DFT results

stannite copper zinc germanium sulfide, [001]–[100] shear strain: +3% / r2SCAN / median optical transition energy 5.103 eV / ΔE vs. the undeformed cell 2.644 meV/atom / shear stress τ 1.545 GPa
lead zirconate (PbZrO$_{3}$) (space group R$\bar{3}$c, no. 167), [1$\bar{1}$00]–[0001] shear strain: +4.5% / TASK / median optical transition energy 7.728 eV
CdMg$_{2}$O$_{4}$Pb (space group Pmm2, no. 25) / r2SCAN / median optical transition energy 6.119 eV
Cl$_{6}$Fr$_{2}$Te (space group Fm$\bar{3}$m, no. 225), (110) biaxial strain, ε = +2.4% / PBEsol / median optical transition energy 6.466 eV / ΔE vs. the undeformed cell 1.856 meV/atom / average in-plane stress (tensile positive) 0.452 GPa